When monoclinic As₄O₅Cl₂(101) surface (space group P2₁/c) is calculated with r2SCAN+rVV10 (remark: perhaps lowered by a distortion), the surface energy σ is 0.14 J/m².
We ran r2SCAN meta-GGA on the (111) surface of SmGaSb2 (space group C2221) and found that its surface energy σ is 0.70 J/m².
When a (110) slab of orthorhombic NiTeO₃ (nickel(II) tellurite) (space group Pnma) is calculated with r2SCAN+U, the surface energy σ is 0.61 J/m².
When the (11-1) surface of Pb2CrO5 (space group C2/m) (no spin) is calculated with r2SCAN meta-GGA, the surface energy σ is 0.32 J/m².
We ran r2SCAN meta-GGA on the (0001) surface of InSbTe2 (space group R3m) and found that its surface energy σ is 0.12 J/m².
We ran r2SCAN meta-GGA on hexagonal Fe-Ni compound Fe₃Ni₁₃(202̄1) surface (space group P6̄m2) and found that its surface energy σ is 2.43 J/m².
When a (112̄) slab of monoclinic Mg₃Bi₂Te (magnesium bismuth telluride) (space group C2/m) is calculated with r2SCAN+rVV10 (remark: perhaps lowered by a distortion), the surface energy σ is 0.36 J/m².
We ran r2SCAN+rVV10 on orthorhombic RaAg₂GeS₄(100) surface (space group I222) and found that its surface energy σ is 0.47 J/m².
When the (311) surface of spinel CdAl2O4 (space group Fd-3m) is calculated with r2SCAN meta-GGA (remark: may be polar), the surface energy σ is 1.47 J/m².
We ran r2SCAN meta-GGA on the (001) surface of Sn5Se7 (space group C2/m) and found that its surface energy σ is 0.11 J/m².
When cubic Hf-Nb-Fe compound HfNbFe₄(331) surface (space group F4̄3m) is calculated with r2SCAN meta-GGA, the surface energy σ is 2.76 J/m².
When a (102) slab of tetragonal KCuZnTe₂ (potassium copper zinc telluride) (space group I4̄m2) is calculated with r2SCAN+rVV10, the surface energy σ is 0.35 J/m².
We ran r2SCAN meta-GGA on tetragonal Ce₃GeO₈(103) surface (space group I4̄2m) and found that its surface energy σ is 1.11 J/m².
When orthorhombic Sr-Pd-Sn compound SrPd₂Sn₄(100) surface (space group Cmcm) is calculated with r2SCAN+rVV10, the surface energy σ is 0.99 J/m².
When a (001) slab of monoclinic SnIrSe (tin iridium selenide) (space group P2₁/c) is calculated with r2SCAN meta-GGA, the surface energy σ is 1.05 J/m².
When a (112̄8) slab of hexagonal CdMoN₂ (cadmium molybdenum nitride) (space group P6₃/mmc) is calculated with r2SCAN meta-GGA, the surface energy σ is 1.14 J/m².